Computed values

r²SCAN+rVV10 predicts that CuTe (001) [Pmmn] grown on BeSe (110) [F-43m] has a shortest interfacial contact distance of 3.66 Å and an interfacial dipole shift of -0.0431 eV.

r²SCAN+rVV10 gives ZrB2 (10-11) [P6/mmm] grown on RbH (100) [Fm-3m] a shortest interfacial contact distance of 2.05 Å and an interfacial dipole shift of 3.36 eV.

r²SCAN+rVV10 gives SrTl (100) [Pm-3m] grown on BaZnOS (010) [Cmcm] a shortest interfacial contact distance of 3.17 Å and an interfacial dipole shift of -0.171 eV.

r²SCAN+rVV10 gives PdTe (0001) [P63/mmc] grown on LaSeF (0001) [P63/mmc], lattice match 4 a shortest interfacial contact distance of 2.51 Å and an interfacial dipole shift of -0.0638 eV.

r²SCAN+rVV10 predicts that AlSb (100) [F-43m] grown on Sr3P4 (100) [Fdd2] has a shortest interfacial contact distance of 2.37 Å.

r²SCAN+rVV10 gives Au (110) [Fm-3m] grown on Rh2O3 (001) [Pbcn] a shortest interfacial contact distance of 2.21 Å and an interfacial dipole shift of -0.930 eV.

r²SCAN+rVV10 gives LuS (100) [Fm-3m] grown on CaSnO3 (001) [Pnma] a shortest interfacial contact distance of 1.97 Å and an interfacial dipole shift of -0.964 eV.

r²SCAN+rVV10 predicts that BaSrTi2O6 (100) [I4mm] [perovskite (110)] grown on Si3N4 (10-10) [P63/m] has a shortest interfacial contact distance of 1.60 Å.

r²SCAN+rVV10 predicts that Cu (111) [Fm-3m] grown on Li3P (10-10) [P63/mmc], lattice match 2 has a shortest interfacial contact distance of 2.34 Å and an interfacial dipole shift of 2.66 eV.

r²SCAN+rVV10 predicts that LaBi (100) [Fm-3m] grown on ZnSe (110) [F-43m] has a shortest interfacial contact distance of 2.81 Å and an interfacial dipole shift of -0.788 eV.

r²SCAN+rVV10 gives YSb (100) [Fm-3m] grown on KCl (100) [Fm-3m] a shortest interfacial contact distance of 3.04 Å and an interfacial dipole shift of 2.41 eV.

r²SCAN+rVV10 predicts that Fm-3m Co2MnSn(110) on F-43m AlAs(110) has a shortest interfacial contact distance of 2.34 Å and an interfacial dipole shift of 0.344 eV.

r²SCAN+rVV10 gives I4/mcm Fe2B(101) on I-42d CuPN2(110) a shortest interfacial contact distance of 1.86 Å and an interfacial dipole shift of -0.777 eV.

r²SCAN+rVV10 gives ScB12 (110) [Fm-3m] grown on SiC (110) [F-43m] a shortest interfacial contact distance of 1.61 Å and an interfacial dipole shift of 0.429 eV.

r²SCAN+rVV10 predicts that Pnma Co2Si(100) on C2/c SrSiO3(11-1) has a shortest interfacial contact distance of 1.83 Å and an interfacial dipole shift of 0.390 eV.

r²SCAN+rVV10 gives Pt (100) [Fm-3m] grown on HfO2 (111) [P21/c], lattice match 2 a shortest interfacial contact distance of 2.05 Å and an interfacial dipole shift of 0.800 eV.